Computed values

Crystal	Method	Interfacial distance [angstrom]
Co(0001) on WO3(−101) (monoclinic tungsten trioxide structure)	r2SCAN+rVV10	1.37
Ru(0001) on TaN(110) (rock salt structure)	r2SCAN+rVV10	2.04
Ag(001) in contact with La-ended La2SiO5(010) (X1 oxyorthosilicate structure)	r2SCAN+rVV10	2.43
Ti(0001) in contact with AlF3(01−12) (rhombohedral trifluoride structure)	r2SCAN+rVV10	1.33